{"formula": "C7H3NO6U", "sg": "P2_1/c, monoclinic", "xc": "HSE06", "computed minimum direct band gap [eV]": 4.22, "computed SOC-corrected band gap [eV]": 4.02, "computed Eg^dir (with SOC) [eV]": 4.02}
{"formula": "C20H10F2N2O2", "sg": "P-1, triclinic", "xc": "r2SCAN+rVV10", "absolute value of the nuclear quadrupole coupling constant of nitrogen [MHz]": 3.87, "highest nuclear quadrupole resonance frequency of nitrogen [MHz]": 3.07, "EFG Vzz (F) [×10²¹ V/m²]": 27.9, "fluorine electric field gradient (EFG) asymmetry parameter": 0.16}
{"formula": "La5Ge2Sb", "sg": "I4/mcm", "xc": "r2SCAN", "electronic DOS at the Fermi energy [per eV per atom]": 0.77}
{"formula": "Mg3SrZn2", "sg": "P6/mmm, hexagonal", "xc": "r2SCAN", "bare Drude plasma energy [eV]": 4.66, "lowest principal unscreened plasma frequency [eV]": 4.32, "position of the lowest plasmon resonance [eV]": 10.78, "−ε′/ε″ (633 nm)": 1.6, "absorptance averaged over the solar spectrum in the opaque limit [%]": 23, "T_vis of a 10 nm film [%]": 33}
{"formula": "Ba2O6RbTe", "sg": "P2_1/c, monoclinic", "xc": "r2SCAN", "computed SOC-corrected band gap [eV]": 0.00}
{"formula": "AuMn5S8", "sg": "F-43m, cubic", "xc": "r2SCAN", "single-crystal elastic constant C11 [GPa]": 78.5, "single-crystal elastic constant C12 [GPa]": 75.6, "single-crystal elastic constant C44 [GPa]": 33.8}
{"formula": "IrPd5", "sg": "P-6m2, hexagonal", "case": "193Ir Mössbauer spectrum", "xc": "r2SCAN", "isomer shift at Ir nuclei with respect to a metallic Ir absorber [mm/s]": 0.03}
{"formula": "Cu2NiPd5", "sg": "Pbam, orthorhombic", "xc": "r2SCAN", "μ_0M_s [T]": 0.21, "spin polarisation at the Fermi level [%]": -23}
{"formula": "V7Co", "sg": "I4/mmm", "xc": "r2SCAN", "EFG Vzz (Co) [×10²¹ V/m²]": 0.99, "cobalt electric field gradient (EFG) asymmetry parameter": 0.00, "absolute value of the nuclear quadrupole coupling constant of cobalt [MHz]": 10.0, "highest nuclear quadrupole resonance frequency of cobalt [MHz]": 2.15}
{"formula": "Pd3Se", "sg": "Cmcm, orthorhombic", "xc": "r2SCAN", "shortest Pd–Se bond length [Å]": 2.41}
{"formula": "ordered InSb0.125As0.875", "sg": "F-43m, cubic", "xc": "HSE06", "computed SOC-corrected band gap [eV]": 0.07}
{"formula": "SbSe8V4", "sg": "I-4m2, tetragonal", "xc": "r2SCAN", "formation enthalpy [eV per atom]": -0.80}
{"formula": "SSe2Sn2", "sg": "Immm, orthorhombic", "xc": "r2SCAN+rVV10", "single-crystal elastic constant C11 [GPa]": 105, "single-crystal elastic constant C12 [GPa]": 10.7, "single-crystal elastic constant C13 [GPa]": 18.6, "single-crystal elastic constant C22 [GPa]": 103, "single-crystal elastic constant C23 [GPa]": 9.4, "single-crystal elastic constant C33 [GPa]": 54.0}
{"formula": "CCa2Os2Si2", "sg": "C2/m, monoclinic", "xc": "r2SCAN", "computed SOC-corrected band gap [eV]": 0.00}
{"formula": "AlHf6Sn", "sg": "P4/mmm, tetragonal", "xc": "r2SCAN", "bare Drude plasma energy [eV]": 3.03, "lowest principal unscreened plasma frequency [eV]": 2.61, "position of the lowest plasmon resonance [eV]": 16.90, "−ε′/ε″ (633 nm)": 0.15, "absorptance averaged over the solar spectrum in the opaque limit [%]": 39, "T_vis of a 10 nm film [%]": 23}
{"formula": "F8K2Ni3", "sg": "C2/m, monoclinic", "xc": "r2SCAN+U", "n(K 3p) per atom summed over filled states": 6.0, "centroid of the occupied K 3p PDOS (E_VBM = 0) [eV]": -10.57, "n(Ni 3d) per atom summed over filled states": 8.1, "centroid of the occupied Ni 3d PDOS (E_VBM = 0) [eV]": -1.72, "n(F 2p) per atom summed over filled states": 5.8, "centroid of the occupied F 2p PDOS (E_VBM = 0) [eV]": -2.88}